Calculated properties

SnSr3Se2S2 (Cm, monoclinic)
functional: DFT (r2SCAN)
net magnetic moment: 0.00 μB per atom

Li5BiSe4 (Immm)
functional: r2SCAN+rVV10
net magnetic moment: 0.00 μB per atom

NbAlN2 (P63/mmc, hexagonal)
functional: r2SCAN+rVV10
net magnetic moment: 0.00 μB per atom

NbPtAu (Pmmn)
functional: DFT-PBEsol
net magnetic moment: 0.00 μB per atom

Al3Li4Si3O12Br sodalite
functional: r2SCAN+rVV10
net magnetic moment: 0.00 μB per atom

ScHO (I41md, tetragonal)
functional: DFT (r2SCAN)
net magnetic moment: 0.00 μB per atom

scandium aluminate (ScAlO3) (C2/m, monoclinic)
functional: DFT (r2SCAN)
net magnetic moment: 0.00 μB per atom

orthorhombic lanthanum scandate
functional: DFT (r2SCAN)
net magnetic moment: 0.00 μB per atom

CdHg2S2Br2 (I212121, orthorhombic)
functional: r2SCAN+rVV10
net magnetic moment: 0.00 μB per atom

Sc2NF2 (P-3m1, trigonal)
functional: DFT-PBE
net magnetic moment: 0.00 μB per atom

Pb2BaCl6 (P321, trigonal)
functional: vdW-DF-cx
net magnetic moment: 0.00 μB per atom

Au3In2 (P-3m1)
functional: r2SCAN+rVV10
net magnetic moment: 0.00 μB per atom

Pd3Pb (Pm-3m)
functional: DFT (r2SCAN)
net magnetic moment: 0.00 μB per atom

AgCuPt2 (R-3m, rhombohedral)
functional: DFT (r2SCAN)
net magnetic moment: 0.00 μB per atom

ZnGeP2O7 (P3, trigonal)
functional: DFT (r2SCAN)
net magnetic moment: 0.00 μB per atom

BiPdDyLi (F-43m, cubic)
functional: DFT (r2SCAN)
remark: 4f moments left out
net magnetic moment: 0.00 μB per atom